L12 FePd3 [Pm-3m], at 5 GPa by r2SCAN+SOC -> density of electronic states g(E) within roughly 0.2 eV on either side of the Fermi level 0.588 states/eV per atom, max. atomic spin moment ms 3.480 μB, maximum magnitude of the site-projected orbital moment 0.059 μB [experiment: FePd3 (Cu3Au type, Pm-3m) at ambient pressure: ordered moment 2.72 μB (for Fe, ordered state)]